[HSE06] Tl₂AgCu₂F₇ (space group I4/mmm): calculated band gap = 2.66 eV
[HSE06] half-Heusler LiAlSi: calculated band gap = 0.48 eV
[HSE06] Sr₃CrTi₂O₉ (space group C2/m): calculated band gap = 1.79 eV
[HSE06] MoP2O8 (space group P21212): calculated band gap = 5.21 eV
[HSE06] C₁₈H₁₄Br₄N₂O₆ (space group P-1): calculated band gap = 2.93 eV
[HSE06] VFeCoSn (space group F-43m): calculated band gap = 0.00 eV
[r²SCAN] LaAg(SeO₄)₂ (space group P-3m1): calculated band gap = 3.26 eV
[r²SCAN] Sr2Ag2SeSF2 (space group P4mm): calculated band gap = 1.60 eV
[r²SCAN] LaMgNi₂Ge₂ (space group P-3m1): calculated band gap = 0.00 eV
[HSE06] Rb₂CeCl₈ (space group C2/m): calculated band gap = 2.91 eV
[HSE06] MnGaAlSe₄ (space group I-4): calculated band gap = 2.97 eV
[HSE06] RbYO₂ (space group R-3m): calculated band gap = 5.16 eV
[r²SCAN] Ba₂Mg₆PdGa (space group R-3m): calculated band gap = 0.00 eV
[r²SCAN] Ag₅F (space group Cmmm): calculated band gap = 0.00 eV
[HSE06] K₂BaSbH (space group P4/mmm): calculated band gap = 1.12 eV
[HSE06] tetraarsenic triselenide (As₄Se₃) (space group R-3m): calculated band gap = 0.00 eV
[r²SCAN] LuAlSi (space group Cmcm): calculated band gap = 0.00 eV
[HSE06] FeBr₂F₂ (space group Cmmm): calculated band gap = 0.00 eV
[HSE06] CuZn₂MnSe₄ (space group I-42m): calculated band gap = 0.00 eV
[HSE06] ScAuGe (space group P-62m): calculated band gap = 0.00 eV
[HSE06] K₂AuBi (space group Cmcm): calculated band gap = 1.45 eV
[HSE06] PdTiF₆ (space group R-3): calculated band gap = 4.09 eV
[HSE06] SrNb(PO4)2 (space group C2/m): calculated band gap = 2.32 eV
[r²SCAN] Ta₄Ni₄Ir₅ (space group I4/m): calculated band gap = 0.00 eV